Simulation summary

| crystal | space group | case | method | remark | result |
|---|---|---|---|---|---|
| monoclinic Ga2O3 | - | Ga-site Mg, Wyckoff position 4i, 6-fold coordinated by O, average bond length 2.00 Å | DFT-HSE06 | a lower state may be missing; the carriers may be the host's own; a charge may not be stable; the host's gap may be too narrow; not checked against measurements | transition level above valence band (+1/0) 0.46 eV; transition level below conduction band (+1/0) 3.76 eV |
| zincblende Si0.5Ge0.5 | F-43m | Mn in an interstitial position, ordered alloy, total magnetic moment 4 μB for q = +1 and 3 μB for q = 0 | DFT-HSE06 | the spin is unsure | transition level above valence band (+1/0) 0.99 eV; transition level below conduction band (+1/0) 0.10 eV |
| α-quartz SiO2 | P3221 | O-site F | DD-RSH-CAM | the host's gap may be too wide; this method missed its lab check | transition level above valence band (+1/-1) 7.46 eV; transition level below conduction band (+1/-1) 3.46 eV |
| neighbouring Ge_B + V_N pair in unsupported monolayer h-BN | - | - | r²SCAN+rVV10+SOC | such values missed their lab check | transition level above valence band (+2/+1) -1.57 eV; transition level relative to the vacuum level (+2/+1) -7.61 eV; transition level above valence band (+1/0) 0.35 eV; transition level relative to the vacuum level (+1/0) -5.69 eV; transition level above valence band (0/-1) 4.25 eV; transition level relative to the vacuum level (0/-1) -1.79 eV |